Calculated properties

When an O atom (bonded to 1 Ga and 3 Zn; 3.88 Å from the defect) at an O vacancy holding one H (charge +1; as H on metal; the missing O was bonded to 1 In, 1 Ga and 2 Zn; nearest metals Ga at 1.9 Å, Zn at 2.0 Å, In at 2.1 Å, Zn at 2.6 Å and Ga at 3.5 Å) in a-InGaZnO4 (cooling rate 270 K/ps) is calculated with DFT (r2SCAN) (remark: not checked against measurements; a learned potential made the glass; without the cell's charged background, about 0.2 eV higher per unit of positive charge; with the core hole its sign may differ), the initial-state contribution to the O 1s binding energy shift from the average over O atoms in the defect-free film is -0.15 eV and the initial-state O 1s core-level binding energy shift relative to the same atom in the defect-free structure is -0.05 eV. We ran HSE06 on r2SCAN+rVV10 geometries on Gd impurity replacing Hf at the 180° DW on (100) in the polar o-phase (Pca2_1) of HfO2 (with the tetragonal pattern kept and the polar layers in register, charge -1, defect at (0.5, 0, 0.5) of the non-polar parent's cell, one defect per 51 Å² of wall, wall moving with oxygen staying in its cation tetrahedron) (remark: not checked against measurements; the fixed cell favours places midway through a step; depends on the cell's width; uncorrected for its images' field, which can attract the wall) and found that its activation energy for the domain wall to step through the defect (easier direction) is 0.155 eV, its barrier to the wall stepping through the defect in the less favourable direction is 0.158 eV, its highest overall energy barrier for domain-wall motion past the defect in the easier direction is 0.389 eV and its E_a for domain-wall motion past the defect (overall, hard direction) is 0.392 eV.